Simulation summary

| Crystal | Space group | Case | Theory | Er off-site displacement Δr [Å] |
|---|---|---|---|---|
| bixbyite In2O3 | Ia-3 | Er on In's site, C2-symmetric In site, charge +2 | r²SCAN | 0.22 |